Calculations on Y2Rh2PbSi (yttrium rhodium lead silicide) [Imma] with r2SCAN+SOC yield a mean atomic volume of 21.0 Å³ per atom.
With DFT (r2SCAN), we obtain for YZrF6 (yttrium zirconium fluoride) [Fm-3m] a mean atomic volume of 19.7 Å³ per atom.
With DFT-PBEsol, we obtain for BeCdGe2P4 [I-4] a bulk modulus of 81 GPa.
Calculations on Bi2S3 (bismuth sulfide) [R-3m] with HSE06+D3 yield a calculated density of 6.473 g/cc, a mean nearest-neighbor separation of 2.762 Å, a unit-cell edge length a of 4.006 Å, a length of lattice vector c of 28.48 Å and a mean Bi-site bond distance (CN = 6) of 2.839 Å. Measurements on Bi2S3 (bismuthinite, Pnma) find a density of 6.78 g/cm³ (natural mineral).
With vdW-DF, we obtain for ZrRuNiZn [Pmmm] an average DOS within approximately ±0.2 eV of the Fermi level of 0.201 states/eV per atom and an average Fermi velocity of 4.546 10⁵ m/s.
Calculations on the Fe-Ir compound FeIr7 [Fm-3m] (at 10 GPa) with AM05 (remark: not the ground state; doubtful) yield an average DOS within approximately ±0.2 eV of the Fermi level of 1.114 states/eV per atom.
Calculations on AlB3SbAs3 [Pm] with DFT (r2SCAN) (remark: without LO-TO splitting) yield a top zone-centre optical mode of 653 cm⁻¹.
With hybrid DFT (HSE06), we obtain for the Ba-Ni-Cu compound BaNiCu2 [R-3m] an average DOS within approximately ±0.2 eV of the Fermi level of 0.380 states/eV per atom and an average Fermi velocity of 6.094 10⁵ m/s.